First-principles data

With r²SCAN+rVV10 with HSE06 band edges, we obtain for H at an interstitial site in LiTlS (lithium thallium sulfide) in P4/nmm (in the growth that favours it most) a defect formation energy E^f for a mid-gap Fermi level of 0.87 eV.
With r²SCAN+rVV10 with HSE06 band edges, we obtain for a Mg atom occupying an Al lattice site in chalcopyrite copper aluminum ditelluride (in the growth that favours it most) a defect formation energy E^f for a mid-gap Fermi level of -0.25 eV.